* amorphous InGaZnO4, Zn atom (bonded to 4 O; to 5 O without the defect; 2.42 Å from the defect) at an O vacancy holding one H (charge -1; as H on metal; the missing O was bonded to 1 In, 1 Ga and 2 Zn; nearest metals Ga at 1.7 Å, Zn at 2.0 Å, Zn at 2.4 Å, In at 3.1 Å and Ga at 3.2 Å): LAK on r2SCAN geometries (remark: such values missed their lab check; a learned potential made the glass; it may ionize in a larger cell; metals trap two of the electrons, and in HSE06 such forms are almost never as stable as charge +1) ⁶⁷Zn NMR quadrupolar coupling parameter C_Q 30.1 MHz